Bi2TeSe2 (#160), (11-20) slab; r2SCAN+rVV10; surface energy: 0.6 J/m²
TaPd12In3 (I4/mmm); r²SCAN; volume: 16 Å³ per atom
Eu3CdO (#221), (210) slab; r²SCAN; surface energy: 0.7 J/m²
CuPtSbS2 (#36), (010) slab; r2SCAN+rVV10; work function: 4.9 eV